DFT results

ωB97M-V//ωB97X-D3(BJ) gives the gas-phase dissociative electron attachment e⁻ + Mo(EtCp)(CO) → Mo(EtCp)⁻ + CO (remark: not checked against measurements) a thermochemical onset at 0 K of 1.20 eV.
DFT (r2SCAN) predicts that a Ga atom (bonded to 5 O; 3.79 Å from the defect) at an O vacancy (charge 0; the missing O was bonded to 3 Ga; nearest metals Ga at 1.6 Å, Ga at 1.6 Å, Ga at 2.4 Å, Ga at 3.2 Å and Zn at 3.4 Å) in In-Ga-Zn oxide (amorphous, 1:2:1 metal atomic ratio) (remark: such values missed their lab check; a learned potential made the glass) has a gallium-71 quadrupolar coupling C_Q of 10.1 MHz and an EFG asymmetry parameter η of 0.13.
RPBE on rev-vdW-DF2 geometries predicts that Sb single atom on defective free-standing 1H-TaS2 monolayer with one missing Ta atom (remark: not checked against measurements; leaving the opening costs more) has an energy barrier for passing through the monolayer from its lowest-energy site of 1.20 eV.
r²SCAN+rVV10 gives one Ir atom on free-standing graphene bearing a double vacancy with 4 rim substitutions alternating between N and O (remark: not checked against measurements; the atom falls into the opening, which then holds it; leaving the opening costs more) a cross-layer diffusion barrier starting at the landing site of 0.00 eV.
DFT-PBEsol predicts that polar o-ZrO2 with 9.38% of the cations replaced by Ba and 4.69% of the O sites left vacant as compensation (zero pressure, single Zr29Ba3O61 SQS realization, lowest switching path found with all atoms free to move independently, 32 f.u.) (remark: not checked against measurements; the polar phase is strongly distorted; the saddle is unconfirmed) has a polarization reversal barrier of 24.5 meV per formula unit.
harmonic transition-state theory on optB88-vdW//rev-vdW-DF2 gives the reaction Ru(cymene)(chd)* + O* → Ru(chd)* + cyclo[C(CH(CH3)2)CH(O)CHC(CH3)CHCH]* on Ru(0001) (chd: 1,3-cyclohexadiene, cymene: p-cymene) (remark: the same calculation in rev-vdW-DF2 missed its lab check on barriers; only an estimate, as no saddle converged) a log10 of the forward rate constant in s⁻¹ at 200 °C, per site at unit coverages of -3.6, a log10 of the forward rate constant in s⁻¹ at 300 °C, per site at unit coverages of -0.8, a log10 of the forward rate constant in s⁻¹ at 400 °C, per site at unit coverages of 1.2 and a log10 k_b (s⁻¹ per site, unit coverages) at 300 °C of -10.3.
HISS predicts that Os on Hf's site in monoclinic HfO2 in P21/c (net spin 0 μB at charge -2 and 1 μB at charge -3) (remark: a lower electronic state was found; one charge is never the lowest (negative U); one vibration describes it poorly; from an extrapolated curve; such values missed their lab check) has a S_HR in charge state -3, from the geometry of charge state -2 of 160.
r²SCAN+rVV10 gives pseudomorphic Al on bare TiC(100) (1 monolayer) an electron work function of 4.46 eV, a shortest distance between the first layer and substrate C atoms of 2.02 angstrom, a Bader charge per atom in the first layer of 0.57 e and a layer-resolved Hirshfeld spin moment per atom of the top layer, absolute value of 0.00 μB.
hybrid DFT (HSE06) predicts that Sn substituting for Te in zinc telluride ZnTe (using elemental reference phases for the atomic chemical potentials) (remark: not checked against measurements) has an E_form (E_F at midgap) of 3.10 eV, a most stable charge state with the Fermi level at midgap of -1 e, an E_f(q = +1, E_F = E_VBM) of 2.85 eV, an E_f(q = 0, E_F = E_VBM) of 3.29 eV, an E_f(q = -1, E_F = E_VBM) of 4.26 eV and an E_f(q = -2, E_F = E_VBM) of 5.78 eV.
ωB97M-V//r²SCAN+rVV10 gives the reaction O-InMe2* + O3 → O-InMe(CH2-OOOH)* (oxidant's insertion; following O-H* + InMe3 → O-InMe2* + CH4; the grafted In is bonded to one O and one OH of the surface) on hydroxylated α-cristobalite SiO2(101) with 4.9 single silanols per nm² (1.63 nm² slab cell) (remark: not checked against measurements; one determinant describes ozone poorly) an energy of the transition state above the separated reactants of 0.71 eV and a reverse activation barrier E_a(rev) of 2.82 eV.
r²SCAN+rVV10 gives the reaction Si-O + H2S → Si-SH + H-O of one molecule with one Si-O bond in amorphous organosilicate dielectric (SiCOH) averaging 0.67 methyl groups per silicon atom (simulated as Si27C18O45H54) (for one 1.63 Å Si–O bond selected for low transition-state energy, attacked Si coordinated by 3 O and 1 C, leaving O by 2 Si, Si–O–Si angle 140°) (remark: the glass is a bond-switching model) a zero-point vibrational energy correction for the pre-reactive complex with respect to the separated molecule and glass of 0.05 eV and a zero-point vibrational energy correction to the reaction energy (isolated molecule and bare glass as reactants) of 0.12 eV.
HSE06 on r²SCAN geometries predicts that an O atom (bonded to 3 Ga at 1.86 to 2.02 Å) in amorphous Ga2O3 (defect-free, quenched sample 1) (remark: such values missed their lab check; a learned potential made the glass) has a nuclear quadrupole coupling constant C_Q of ¹⁷O of 4.40 MHz.
r²SCAN on r²SCAN+rVV10 geometries gives a surface Mo atom (bonded to 10 Mo, and to Cl of the adsorbate; level with the adsorbate-free surface's top heavy atom; one of 6 alike) beside reacted SOCl2 (split into S (on Mo), O (on Mo) and 2 × Cl (on Mo)) on bare Mo(110) surface (adsorption density 0.89 nm⁻²) (remark: other products may be lower) an initial-state Bader charge of Mo (no core hole) of 0.13 e, a Bader charge on Mo in the core-hole state, including the charge of the hole of -0.29 e and an initial-state ΔBE(Mo 3d5/2) range across like atoms (max − min) of 0.06 eV.
optB88-vdW//rev-vdW-DF2 predicts that Al(CH3CH(CH2)CH3)2(N(CH3)2) adsorbed on Al/Sc-terminated Al3Sc(111) (remark: the same calculation in rev-vdW-DF2 missed its lab check) has an adsorption energy E_ads (negative = bound) of -2.12 eV and an energy of formation from Al(s), CH4(g), NH3(g) and H2(g) of 4.34 eV.
r²SCAN+rVV10 gives an unsupported (201) nanosheet comprising 3 cationic layers of antipolar Pbca-ZrO2 (indexed with a = 10.1 Å, b = 5.3 Å, c = 5.1 Å, no adsorbates) (remark: not checked against measurements; the film left that phase as it relaxed, and what it became depends on the search; the k-mesh can miss a band edge) an E_vac − E_VBM averaged over both surfaces of 6.83 eV, an E_vac − E_CBM averaged over both faces of 2.58 eV and a theoretical energy band gap (counting any surface states) of 4.2 eV.
harmonic transition-state theory on RPBE//rev-vdW-DF2 gives the reaction Rh(cyclo[CCH2CH2CHCHCH2CH2CH])(Cp)* → Rh(Cp)* + cyclo[CCH2CH2CHCHCH2CH2CH]* on Rh(211) (remark: the barrier may be far too high, as the path may not begin at the reactant's lowest pose; only an estimate, as no saddle converged) a log₁₀ of the forward rate constant k_f (s⁻¹) at 200 °C of -0.2, a log₁₀ of the forward rate constant k_f (s⁻¹) at 300 °C of 2.1, a log₁₀ of the forward rate constant k_f (s⁻¹) at 400 °C of 3.7 and a log10 k_b (s⁻¹ per site, unit coverages) at 300 °C of -1.7.